Computed values

Crystal	System	Theory	Remark	Size of the quadrupole coupling C_Q of ¹⁷O (mean over 38 sites) [MHz]	Size of the quadrupole coupling C_Q of ¹⁷O (lowest of 38 sites) [MHz]	Size of the quadrupole coupling C_Q of ¹⁷O (highest of 38 sites) [MHz]	Scatter (1σ) of the size of the quadrupole coupling C_Q of ¹⁷O (over 38 sites) [MHz]	Size of the quadrupole coupling C_Q of ¹⁷O (mean over the 4 sites where it's bonded to 2 Ga) [MHz]	Size of the quadrupole coupling C_Q of ¹⁷O (mean over the 20 sites where it's bonded to 3 Ga) [MHz]
amorphous oxide of In and Ga in the atomic ratio 1:5	O atom (of those within 4 Å) whose 1s level changes most at an O vacancy (charge +2)	DFT (r2SCAN)	such values missed their lab check; a learned potential made the glass; some sites aren't minima in HSE06; most sites include a lasting rearrangement of the glass	5.26	2.36	7.53	1.25	5.25	5.57